Crystal	Symmetry	Case	Functional	Remark	Result	measured
CuMn$_3$N	P$\bar{4}$m2	keeping the Mn$_3$GaN lattice	MS1	-	density of states within about 0.4 eV of the Fermi level 0.675 states/eV per atom; largest spin moment on one atom 3.178 μB	unstrained CuMn3N (tetragonal, P4/mmm): ordered moment 2.85 μB (for Mn, Mn I and II sites, approximate)
N$_2$O	Pnma	pressurized to 2 GPa	evGW0@PBEsol	-	calculated band gap 10.7 eV	-
AlCaSiN$_3$	P2$_1$	-	PBEsol	-	calculated smallest direct gap 3.357 eV	AlCaSiN3 (orthorhombic, Cmc21): band gap 4.91 eV
CuAs	P-3m1	-	rMS-RPBEl	-	density of states within about 0.2 eV of the Fermi level 0.390 states/eV per atom; mean Fermi velocity 7.255 10⁵ m/s	-
ZnPd$_2$Ni	Fm$\bar{3}$m	-	mBEEF	-	density of states within about 0.2 eV of the Fermi level 0.810 states/eV per atom; mean Fermi velocity 2.422 10⁵ m/s; spin polarisation near the Fermi level -79.88 %; largest spin moment on one atom 0.890 μB	-
Au$_2$SrGe$_2$	I4/mmm	-	optPBE-vdW	-	density of states within about 0.2 eV of the Fermi level 0.490 states/eV per atom	-
PbSr$_4$Te$_5$	I4/mmm	-	PBEsol	-	lowest optical phonon at the zone centre (negative if imaginary) 21.14 cm⁻¹; mean electronic relative permittivity 8.957; long-wavelength refractive index (mean over directions) 2.993	-
Ag$_2$V$_2$C	R$\bar{3}$m	-	r²SCAN	-	density of states within about 0.2 eV of the Fermi level 0.696 states/eV per atom; Drude plasma energy (mean over directions) 3.928 eV; Drude plasma energy (in the basal plane) 4.212 eV; Drude plasma energy (along c) 3.286 eV; resistivity times mean free path, ρλ (mean over directions) 11.54 10⁻¹⁶ Ω m²; resistivity times mean free path, ρλ (in the basal plane) 10.22 10⁻¹⁶ Ω m²	-
Sn$_2$Rh	Fm$\bar{3}$m	+2% isotropic strain within the (001) plane	HISS	-	calculated band gap 0.0 eV	unstrained Sn2Rh (C16, I4/mcm): band gap 0 eV (a metal, no gap)
NaCd2GaSe4	Pmn21	-	PBEsol	-	bulk modulus 42 GPa	-
La3CuO6	P2/m	-	PBEsol	-	volume 14 Å³ per atom	-
CuPdAsSe	P4/nmm	-	SCAN	-	density of states within about 0.2 eV of the Fermi level 0.308 states/eV per atom	-
NbNi	P2$_1$/m	-	PBEsol	-	mean distance from the Nb site to its 7 nearest neighbours 2.631 Å	-
MoV$_3$S$_5$Se$_3$	P3m1	keeping the W$_3$MoS$_5$Se$_3$ lattice	HSE06+D3(BJ)	-	magnetic moment 0.2 μB per atom	-
Mg$_2$Na$_2$SbAs	P4mm	1/1 SL	PET-OMat-S (machine-learned potential)	-	volume 26 Å³ per atom	-
TiHfMoC3	Imm2	-	HSE06	-	density of states within about 0.2 eV of the Fermi level 0.260 states/eV per atom	-
Li$_3$ClIBr	Cc	-	PBEsol	-	static dielectric constant 5	-
ordered Al$_{0.75}$Ga$_{0.25}$N	P$\bar{4}$3m	-	HSE06+BSE	-	refractive index at 589 nm with excitons 2.197	-
CaSr$_2$O$_3$	P$\bar{3}$m1	-	PBEsol	without LO-TO splitting	highest zone-center phonon 467 cm⁻¹	-
Zn$_2$AgBO$_4$	I$\bar{4}$2m	-	LAK	-	calculated smallest direct gap 2.076 eV	-
BaRhSi3	I4mm	-	mBEEF	-	formation energy -0.5 eV per atom	-
Ti$_2$WSiC$_4$	P3m1	-	r²SCAN	-	formation energy -0.1 eV per atom	-
AlAg$_3$	Imm2	-	HSE06	-	calculated band gap 0.0 eV	-
Ir3NiSi2	P-4m2	-	PET-OMat-S (machine-learned potential)	-	volume 15 Å³ per atom	-
AlGa$_3$NAs$_3$	Pmm2	-	MACE-MPA-0 (machine-learned potential)	without LO-TO splitting	highest zone-center phonon 423 cm⁻¹	-
GaAuMgSe$_3$	Cm	-	r²SCAN	-	density 5.791 g/cm³; mean distance to the nearest neighbour 2.442 Å; lattice constant a 13.62 Å; lattice constant b 4.107 Å; lattice constant c 6.027 Å; β of the conventional cell 116.1 °	-
NiRhCaSi$_2$	I$\bar{4}$m2	-1.2% uniaxial strain parallel to [110]	HSEsol	-	calculated band gap 0.0 eV	-
Fe$_4$NiCo$_3$	Im$\bar{3}$m	-	PBEsol	without LO-TO splitting	highest zone-center phonon 313 cm⁻¹	-
Al$_2$In$_5$Sb$_7$	I$\bar{4}$m2	-	r²SCAN	-	formation energy -0.2 eV per atom	-
Sc2SiSe	P4/mmm	-	MS-B86bl	-	formation energy -1.2 eV per atom	-
Al$_3$AgNiPt	P4mm	keeping the PtNiCuAl$_3$ lattice	r²SCAN	-	lowest optical phonon at the zone centre (negative if imaginary) 86.93 cm⁻¹	-
I	P2/c	-2% isotropic strain within the (001) plane	rVV10	-	calculated smallest direct gap 0.815 eV	unstrained I (Cmce): band gap 1.25 eV